Calculated properties

When TiVFeCo (F4̄3m) is calculated with r²SCAN, the density of states N(E) averaged over approximately EF ± 0.2 eV is 0.758 states/eV per atom, the average vF is 2.725 10⁵ m/s, the spin polarisation near the Fermi level is 62.42 % and the maximum local spin moment is 1.613 μ_B. We ran HISS on Zn₂ZrGe₂ (Cmcm) and found that its density of states N(E) averaged over approximately EF ± 0.2 eV is 0.238 states/eV per atom. When TaNbMnB₄ (010) (Imm2) (4.8 Å film) is calculated with GGA-PBEsol, the density of states N(E) averaged over approximately EF ± 0.2 eV is 0.695 states/eV per atom, the spin polarisation near the Fermi level is 3.32 % and the maximum local spin moment is 2.431 μ_B. When TiAu₄ (100) (I4/m) (12.9 Å film) is calculated with DFT-LDA, the density of states N(E) averaged over approximately EF ± 0.2 eV is 0.550 states/eV per atom. We ran GGA-PBEsol on the (11-20) surface of BaSrAg2Zn2 (P-3m1) (9.2 Å film) (remark: doubtful) and found that its density of states N(E) averaged over approximately EF ± 0.2 eV is 0.609 states/eV per atom. We ran rev-vdW-DF2 on W₂MoGe₂Si₄ (110) (I4mm) (9.1 Å film) and found that its density of states N(E) averaged over approximately EF ± 0.2 eV is 0.561 states/eV per atom. We ran vdW-DF2 on a thin film exposing the (110) face of Hf₅RuRh₄ (about 9 Å thick, with Co for the outermost Rh) and found that its density of states N(E) averaged over approximately EF ± 0.2 eV is 0.661 states/eV per atom. We ran GGA-PBEsol on CrIr₂Rh (100) (I4/mmm) (7.5 Å film) and found that its density of states N(E) averaged over approximately EF ± 0.2 eV is 1.167 states/eV per atom, its spin polarisation near the Fermi level is 20.05 % and its maximum local spin moment is 2.169 μ_B. When A15 Mo (001) (3.1 Å film) is calculated with DFT-LDA, the density of states N(E) averaged over approximately EF ± 0.2 eV is 1.203 states/eV per atom. When the (110) surface of ZrTa2NbN4 (P4mm) (8.8 Å film) is calculated with HSE, the density of states N(E) averaged over approximately EF ± 0.2 eV is 0.278 states/eV per atom. We ran GGA-PBEsol on UNi₂As₂ (100) (P4/nmm) (4.1 Å film) and found that its density of states N(E) averaged over approximately EF ± 0.2 eV is 1.626 states/eV per atom, its spin polarisation near the Fermi level is 52.38 % and its maximum local spin moment is 1.456 μ_B. When SrPd2Al (P63/mmc) is calculated with GAM, the density of states N(E) averaged over approximately EF ± 0.2 eV is 0.459 states/eV per atom. When NbRu₆Al₅ (001) (Immm) (19.1 Å film) is calculated with GGA-PBEsol, the density of states N(E) averaged over approximately EF ± 0.2 eV is 0.726 states/eV per atom. When Mn₂Co₃Al (010) (Cmmm) (11.9 Å film) is calculated with r2SCAN+rVV10, the density of states N(E) averaged over approximately EF ± 0.2 eV is 0.678 states/eV per atom, the spin polarisation near the Fermi level is 27.54 % and the maximum local spin moment is 3.534 μ_B. When Ta₄C₂N (112̄0) (R3̄m) (6.2 Å film) is calculated with r²SCAN, the density of states N(E) averaged over approximately EF ± 0.2 eV is 0.594 states/eV per atom. We ran HSE12+SOC on YCu₂Zn (100) (Pnma) (3.4 Å film) (remark: doubtful) and found that its density of states N(E) averaged over approximately EF ± 0.2 eV is 0.507 states/eV per atom.